With rev-vdW-DF2//r2SCAN+rVV10, we obtain for the reaction O-GaEt2* + NH2 → O-GaEt(CH2CH2)* + NH3 (hydrogen abstraction by a radical; following O-H* + GaEt3 → O-GaEt2* + C2H6; the grafted Ga is bonded to one O and one OH of the surface) on α-cristobalite SiO2(101) slab with 4.9 single Si–OH groups per square nanometer of surface (1.63 nm² surface cell) (remark: not checked against measurements; depends by tenths of an eV on whether the radical is hydrogen-bonded; depends on whether the radical takes a hydrogen bond) an E_a (from the adsorbed state) of -0.02 eV, an energy of the activated complex with the isolated reactants taken as zero of -0.55 eV, a reverse barrier height measured from the adsorbed product state of 0.73 eV and an effective barrier with desorption included (largest climb from any state to a later one along the reaction path) of 0.67 eV.
Calculations on O-covered InP(110) at a coverage of 24.5 O atoms/nm², starting from the clean surface (surface unit cell of 1.47 nm²) with r2SCAN+rVV10 (remark: a rebuilt layer, which a real surface needn't reach) yield an initial-state mean Bader charge of the surface indium atoms that go on to bond 1 added O of 0.93 e, a final-state mean Bader charge of surface indium bonded to 1 added O of 1.29 e, a ⟨d(In–P)⟩ of the intact back bonds before modification for surface In bonded to 1 of the added O atoms of 2.563 Å and an average length of the unbroken In–P back bonds after surface modification, for surface In atoms with 1 added O attached of 2.528 Å.
Calculations on Cr on Ga's site in zinc-blende GaAs (space group F-43m) (neutral, 3 unpaired electrons, 1e20 defects/cm³) with PBEsol (partly with r2SCAN force constants) + T-matrix and Boltzmann transport (remark: the same calculation in r2SCAN missed its lab check; leaves out scattering by the defect's spin or reorientation; rough, as its electronic state depends on the k-points) yield a phonon thermal conductivity at 200 K of 19.6 W/mK, a phonon thermal conductivity at 400 K of 11.9 W/mK and a phonon thermal conductivity at 600 K of 8.55 W/mK.
Calculations on an O vacancy in amorphous SnO2 with DFT-r2SCAN (remark: a learned potential made the glass; not checked against measurements; the RPA puts such levels lower in energy; some of its traps are shallow in r2SCAN, and may ionise in a larger cell; at some sites another trap is over 1 eV lower) yield a standard deviation of the (+2/0) charge transition level over sites of 0.60 eV, a SD of the (+2/0) CTL over sites, with any downhill hop taken in both charge states of 0.54 eV and an inter-site standard deviation of the ε(+2/0) transition level, same-site charge states of 0.52 eV.